Computed values

formula & system & method & remark & result \\
\hline
oxygen interstitial close to the amorphous Al2O3/amorphous InGaZnO4 interface & 2.3 Å into the amorphous Al2O3 layer from interface #1, charge-+1 geometry bonded to 1 Al + 1 In + 1 O, charge--2 geometry bonded to 2 Al + 1 In & HSE06 hybrid DFT & one site in one model; includes a wider rearrangement of the stack; the defect moves or rebonds away from this site; not converged with the cell's size; its depth differs with its charge; this method missed its lab check & transition level above valence band of amorphous InGaZnO4 (0/-2) 1.58 eV; transition level below conduction band of amorphous InGaZnO4 (0/-2) 1.04 eV \\
interstitial O near the interface of amorphous SiO2 on amorphous InGaZnO4 & 1.2 Å into the amorphous InGaZnO4 from interface 1, bonded to 1 In + 1 O at charge +2, bonded to 2 Ga + 1 In at charge -2 & HSE06 hybrid DFT & one site in one model; the defect moves or rebonds away from this site; this method missed its lab check & transition level above valence band of amorphous InGaZnO4 (+1/0) 1.26 eV; transition level below conduction band of amorphous InGaZnO4 (+1/0) 1.36 eV; transition level above valence band of amorphous SiO2 (+1/0) 1.64 eV; transition level below conduction band of amorphous SiO2 (+1/0) 5.84 eV \\
indium substituting for hafnium near the interface of amorphous HfO2 on amorphous InGaZnO4 & z = 2.1 Å into a-HfO2 (z = 0 at interface 1), bonding neighbors: 7 O & TASK & one site in one model; a metastable level in HSE06; involves a charge at which the stack's own anions bond to each other; the same calculation in HSE06 missed its lab check & transition level above valence band of amorphous InGaZnO4 (+1/0) 0.66 eV \\